RbTlSb2Te4 (space group P2/m) by derived from perturbation theory for the dielectric response (r²SCAN) → maximum refractive index n over all polarization directions 4.37, ⟨Z*⟩(Sb) 6.07 e
cubic LuNiAs (space group #216) by derived from perturbation theory for the dielectric response (r²SCAN) → maximum refractive index n over all polarization directions 4.05, ⟨Z*⟩(Ni) -1.93 e
PdP4S5 (space group Cm) by derived from perturbation theory for the dielectric response (r²SCAN) → maximum refractive index n over all polarization directions 2.79, ⟨Z*⟩(Pd) -2.10 e
NiSi3P4 (space group P-43m) by derived from perturbation theory for the dielectric response (r²SCAN) → maximum refractive index n over all polarization directions 4.11, ⟨Z*⟩(Ni) -3.60 e
orthorhombic K$_{2}$PtTe$_{2}$ (space group #71) by derived from perturbation theory for the dielectric response (r²SCAN) → maximum refractive index n over all polarization directions 3.09, ⟨Z*⟩(Pt) 0.10 e
monoclinic zirconium(III) chloride (ZrCl$_{3}$) (space group #12) by derived from perturbation theory for the dielectric response (r²SCAN) → maximum refractive index n over all polarization directions 2.40, largest principal Born effective charge of Zr 4.05 e
ScTeCl (space group P42/mmc) by derived from perturbation theory for the dielectric response (r²SCAN) → maximum refractive index n over all polarization directions 2.95, largest principal Born effective charge of Sc 5.20 e
monoclinic ZnNbOCl$_{4}$ (space group #8) by derived from perturbation theory for the dielectric response (r²SCAN) → maximum refractive index n over all polarization directions 2.18, largest principal Born effective charge of Nb 10.24 e
CsHfIO6 (space group P2/c) by derived from perturbation theory for the dielectric response (r²SCAN) → maximum refractive index n over all polarization directions 1.95, largest principal Born effective charge of Hf 7.34 e
tetragonal PdSi$_{3}$P$_{4}$ (space group #121) by derived from perturbation theory for the dielectric response (r²SCAN) → maximum refractive index n over all polarization directions 4.17, ⟨Z*⟩(Pd) -2.83 e
monoclinic bismuth triselenide (Bi$_{2}$Se$_{3}$) (space group #12) by derived from perturbation theory for the dielectric response (r²SCAN) → maximum refractive index n over all polarization directions 4.28, ⟨Z*⟩(Bi) 6.24 e
BaAu2GeS4 (space group I222) by derived from perturbation theory for the dielectric response (r²SCAN) → maximum refractive index n over all polarization directions 2.64, ⟨Z*⟩(Ge) 2.74 e
orthorhombic bismuth selenide iodide (BiSeI) (space group #62) by derived from perturbation theory for the dielectric response (r²SCAN) → maximum refractive index n over all polarization directions 3.41, ⟨Z*⟩(Bi) 5.12 e
orthorhombic PdSiSe (space group #29) by derived from perturbation theory for the dielectric response (r²SCAN) → maximum refractive index n over all polarization directions 4.71, ⟨Z*⟩(Pd) -2.01 e
rhombohedral NaScSe$_{2}$ (space group #166) by derived from perturbation theory for the dielectric response (r²SCAN) → maximum refractive index n over all polarization directions 2.66, largest principal Born effective charge of Sc 4.40 e
monoclinic zirconium nitride iodide (ZrNI) (space group #15) by derived from perturbation theory for the dielectric response (r²SCAN) → maximum refractive index n over all polarization directions 2.61, largest principal Born effective charge of Zr 6.69 e
UV2O8 (space group C2/m) by derived from perturbation theory for the dielectric response (r²SCAN) → maximum refractive index n over all polarization directions 2.72, largest principal Born effective charge of V 7.85 e
InI (space group Cmcm) by derived from perturbation theory for the dielectric response (r²SCAN) → maximum refractive index n over all polarization directions 3.16, ⟨Z*⟩(In) 2.61 e
monoclinic CaSbS$_{2}$I (space group #12) by derived from perturbation theory for the dielectric response (r²SCAN) → maximum refractive index n over all polarization directions 2.81, ⟨Z*⟩(Sb) 3.72 e
rock-salt lead(II) telluride by derived from perturbation theory for the dielectric response (r²SCAN) → maximum refractive index n over all polarization directions 4.85, ⟨Z*⟩(Pb) 5.78 e
TaO2I (space group Cm) by derived from perturbation theory for the dielectric response (r²SCAN) → maximum refractive index n over all polarization directions 2.57, largest principal Born effective charge of Ta 9.81 e
cubic tin(IV) sulfide (SnS$_{2}$) (space group #227) by derived from perturbation theory for the dielectric response (r²SCAN) → maximum refractive index n over all polarization directions 2.54, ⟨Z*⟩(Sn) 3.75 e
monoclinic WMoO$_{6}$ (space group #7) by derived from perturbation theory for the dielectric response (r²SCAN) → maximum refractive index n over all polarization directions 2.54, largest principal Born effective charge of Mo 9.32 e
orthorhombic bismuth sulfide bromide (BiSBr) (space group #62) by derived from perturbation theory for the dielectric response (r²SCAN) → maximum refractive index n over all polarization directions 2.94, ⟨Z*⟩(Bi) 4.98 e